trigonal ordered AgIn0.5Al0.5O2 (space group P-3m1) / r²SCAN / magnetic moment: 0.00 μ_B/atom
orthorhombic Sn2K6SiS9 (space group Pnma), (001) surface / r²SCAN / specific surface energy: 0.25 J/m²
Ti17Ru31Ge16 (space group I-43m) / r²SCAN / magnetic moment: 0.00 μ_B/atom
triclinic AuCuGdGe24Si32P5 (space group P1) / r²SCAN (remark: the magnetic order is undecided) / maximum on-site magnetic moment: 7.00 Bohr magnetons / magnetization: 0.06 T / energy advantage of parallel spin alignment over the best alternative arrangement: 0.0 meV per magnetic atom
Cd2Zn2Ta2O9 (space group P-3c1) / r²SCAN / calculated bandgap: 3.43 eV
trigonal intermetallic Co3Ni4Ga5 (space group P-3m1) / r²SCAN / maximum on-site magnetic moment: 2.10 Bohr magnetons / magnetization: 0.43 T / magnitude of the spin polarization at the Fermi level: 23 % / energy advantage of parallel spin alignment over the best alternative arrangement: 6 meV per magnetic atom
HfTi2Os (space group Fm-3m) / r²SCAN / magnetic moment: 0.60 μ_B/atom
monoclinic radium platinum selenide Ra6Pt2Se (space group C2/m), (001) surface / r²SCAN / specific surface energy: 0.20 J/m²